First-principles data

When the reaction Ge-S + HBr → Ge-Br + H-S of one molecule with one Ge-S bond in amorphous GeS2 network (pre-reaction complex at a representative 2.22 Å Ge–S bond, attacked Ge coordinated by 4 S, leaving S by 2 Ge at 106° to that bond) is calculated with r²SCAN+rVV10 (remark: a learned potential made the glass), the Ge–S distance (attacked atom to leaving atom) is 2.21 Å, the d(Ge–Br) between the attacked atom and the Br from the molecule is 3.80 Å, the separation of the migrating hydrogen from the molecule-derived bromine is 1.49 Å and the distance between the leaving S and the transferred H is 3.30 Å.